DFT results

When the surface reaction CH$_2$CHCH(CH$_2$)O_ads → CH$_2$CCH(CH$_2$)O_ads + H_ads on single-crystal Rh(100) is calculated with optB88-vdW//rev-vdW-DF2 (remark: the same calculation in rev-vdW-DF2 missed its lab check), the activation energy from the adsorbed reactant is 0.91 eV.